{"formula": "amorphous InGaZnO_x (In/Ga/Zn molar ratio 1/3/2)", "case": "O atom (bonded to 2 Ga and 1 Zn; 2.64 Å from the defect) at an O vacancy (charge +2; the missing O was bonded to 3 Ga and 1 Zn; nearest metals Ga at 2.1 Å, Ga at 2.3 Å, Ga at 2.3 Å, Zn at 2.4 Å and Ga at 3.0 Å)", "xc": "HSE06 on r2SCAN geometries", "remark": "such values missed their lab check; a learned potential made the glass", "quadrupole coupling C_Q of ¹⁷O [MHz]": 5.26}
{"formula": "amorphous InGaZnO_x (In/Ga/Zn molar ratio 2/1/3)", "case": "O atom (bonded to 3 In; to 3 In and 1 Zn without the defect; 2.45 Å from the defect) at an O vacancy (charge +2; the missing O was bonded to 3 In and 1 Zn; nearest metals In at 2.1 Å, In at 2.4 Å, In at 2.7 Å, Zn at 2.8 Å and Zn at 3.4 Å)", "xc": "r²SCAN", "remark": "such values missed their lab check; a learned potential made the glass; includes a lasting rearrangement of the glass", "quadrupole coupling C_Q of ¹⁷O [MHz]": 3.68, "field-gradient asymmetry η": 0.55}
{"formula": "amorphous In-Zn oxide (In:Zn = 2:1)", "case": "O atom (bonded to 2 In and 2 Zn; 3.08 Å from the defect) at an O vacancy holding two H (charge 0; as two H on metals; the missing O was bonded to 1 In and 2 Zn; nearest metals Zn at 2.0 Å, In at 2.1 Å, Zn at 2.3 Å, In at 3.4 Å and In at 3.4 Å)", "xc": "r²SCAN", "remark": "such values missed their lab check; a learned potential made the glass", "quadrupole coupling C_Q of ¹⁷O [MHz]": 2.98, "field-gradient asymmetry η": 0.24}
{"formula": "a-In-Ga-O (cation ratio In:Ga = 1:5)", "case": "O atom (bonded to 1 In and 2 Ga at 1.81 to 2.12 Å), no defects, quench #8", "xc": "r2SCAN with semicore states", "remark": "such values missed their lab check; a learned potential made the glass", "quadrupole coupling C_Q of ¹⁷O [MHz]": 5.45}
{"formula": "a-Ga-Zn-O (cation ratio Ga:Zn = 2:1)", "case": "O atom (bonded to 2 Ga and 1 Zn; 3.42 Å from the defect) at an O vacancy with one H 2.2 Å away (charge -1; as H on metal; the missing O was bonded to 2 Ga and 1 Zn; the metals nearest to the vacant site are Ga at 1.2 Å, Zn at 1.9 Å, Ga at 2.4 Å, Ga at 2.7 Å and Zn at 3.1 Å)", "xc": "LAK on r2SCAN geometries", "remark": "such values missed their lab check; a learned potential made the glass; metals trap two of the electrons", "quadrupole coupling C_Q of ¹⁷O [MHz]": 5.86}
{"formula": "a-In-Ga-O (cation ratio In:Ga = 2:1)", "case": "O atom (bonded to 3 In and 1 Ga; 2.72 Å from the defect) at interstitial H (charge -1; as H on metal; nearest metals Ga at 1.6 Å, In at 2.1 Å, Ga at 3.0 Å, Ga at 3.1 Å and Ga at 3.4 Å)", "xc": "r²SCAN", "remark": "such values missed their lab check; a learned potential made the glass; usually not the lowest form at this charge; the sign means little, as η is near 1", "quadrupole coupling C_Q of ¹⁷O [MHz]": 1.87, "field-gradient asymmetry η": 0.93}
{"formula": "amorphous Ga-Zn oxide (Ga:Zn = 5:1)", "case": "O atom (bonded to 3 Ga; 2.99 Å from the defect) at interstitial H (charge -1; as a hydroxyl; nearest metals Ga at 2.4 Å, Ga at 2.6 Å, Zn at 2.6 Å, Ga at 2.7 Å and Zn at 2.9 Å)", "xc": "LAK on r2SCAN geometries", "remark": "such values missed their lab check; a learned potential made the glass; metals trap two of the electrons; includes a lasting rearrangement of the glass", "quadrupole coupling C_Q of ¹⁷O [MHz]": 5.74}
{"formula": "amorphous InGaZnO_x (In/Ga/Zn molar ratio 1/4/1)", "case": "O atom (neighbours Ga at 1.87 Å (which has 3 O), Zn at 2.08 Å (4 O), In at 2.17 Å (5 O), Ga at 2.29 Å (5 O); 2.87 Å from the defect) at an O vacancy holding two H (charge 0; as two H on metals; the missing O was bonded to 3 Ga; nearest metals Ga at 2.1 Å, Ga at 2.3 Å, Ga at 2.9 Å, Zn at 3.0 Å and Ga at 3.2 Å)", "xc": "r²SCAN", "remark": "such values missed their lab check; a learned potential made the glass; includes a lasting rearrangement of the glass", "quadrupole coupling C_Q of ¹⁷O [MHz]": 2.83, "field-gradient asymmetry η": 0.40}
{"formula": "a-In-Ga-O (cation ratio In:Ga = 1:1)", "case": "O atom (bonded to 2 In and 1 Ga at 1.87 to 2.12 Å), no defects, quench #5", "xc": "LAK on r2SCAN geometries", "remark": "such values missed their lab check; a learned potential made the glass", "quadrupole coupling C_Q of ¹⁷O [MHz]": 5.73}
{"formula": "amorphous InGaZnO_x (In/Ga/Zn molar ratio 4/1/1)", "case": "O atom (bonded to 3 In and 1 Zn; 2.53 Å from the defect) at an O vacancy (charge +2; the missing O was bonded to 4 In; nearest metals In at 2.2 Å, In at 2.5 Å, In at 2.5 Å, In at 2.6 Å and In at 3.1 Å)", "xc": "r²SCAN", "remark": "such values missed their lab check; a learned potential made the glass", "quadrupole coupling C_Q of ¹⁷O [MHz]": -3.57, "field-gradient asymmetry η": 0.18}
{"formula": "amorphous InGaZnO_x (In/Ga/Zn molar ratio 5/1/6)", "case": "O atom (bonded to 2 In and 1 Zn at 1.91 to 2.16 Å), no defects, quench #7", "xc": "LAK on r2SCAN geometries", "remark": "such values missed their lab check; a learned potential made the glass", "quadrupole coupling C_Q of ¹⁷O [MHz]": 3.71}
{"formula": "amorphous In-Ga-Zn oxide (In:Ga:Zn = 2:3:1)", "case": "O atom (bonded to 1 In, 1 Ga and 1 Zn; 2.43 Å from the defect) at an O vacancy (charge +2; the missing O was bonded to 1 In, 1 Ga and 1 Zn; nearest metals Zn at 1.7 Å, Ga at 1.9 Å, In at 2.3 Å, Ga at 3.5 Å and Ga at 3.8 Å)", "xc": "r²SCAN", "remark": "such values missed their lab check; a learned potential made the glass", "quadrupole coupling C_Q of ¹⁷O [MHz]": 4.20, "field-gradient asymmetry η": 0.51}
{"formula": "amorphous InGaZnO_x (In/Ga/Zn molar ratio 3/1/1)", "case": "O atom (bonded to 1 In and 2 Ga; 3.94 Å from the defect) at an O vacancy holding one H (charge +1; as H on metal; the missing O was bonded to 1 In and 2 Ga; nearest metals Ga at 1.9 Å, Ga at 2.2 Å, In at 2.8 Å, In at 3.4 Å and In at 3.5 Å)", "xc": "HSE06 on r2SCAN geometries", "remark": "such values missed their lab check; a learned potential made the glass", "quadrupole coupling C_Q of ¹⁷O [MHz]": 4.10}
{"formula": "amorphous In-Zn oxide (In:Zn = 5:1)", "case": "O atom (bonded to 3 In at 2.03 to 2.21 Å), defect-free, quenched sample 4", "xc": "LAK on r2SCAN geometries", "remark": "such values missed their lab check; a learned potential made the glass", "quadrupole coupling C_Q of ¹⁷O [MHz]": 3.21}
{"formula": "a-In-Ga-O (cation ratio In:Ga = 1:2)", "case": "O atom (bonded to 2 In and 1 Ga at 1.85 to 2.12 Å), no defects, quench #4", "xc": "r2SCAN with semicore states", "remark": "such values missed their lab check; a learned potential made the glass", "quadrupole coupling C_Q of ¹⁷O [MHz]": 5.21}
{"formula": "amorphous InGaZnO_x (In/Ga/Zn molar ratio 1/1/2)", "case": "O atom (bonded to 1 Ga and 2 Zn; 2.58 Å from the defect) at an O vacancy holding one H (charge -1; as H on metal; the missing O was bonded to 1 In and 3 Zn; nearest metals Zn at 1.7 Å, In at 1.8 Å, Zn at 2.2 Å, Zn at 2.5 Å and Zn at 3.5 Å)", "xc": "LAK on r2SCAN geometries", "remark": "such values missed their lab check; a learned potential made the glass; it may ionize in a larger cell; metals trap two of the electrons, and in HSE06 such forms are almost never as stable as charge +1", "quadrupole coupling C_Q of ¹⁷O [MHz]": 4.47}